HSE06+D3 gives C16H8N2 (P-1) (at 3 GPa) a computed electronic band gap of 1.86 eV.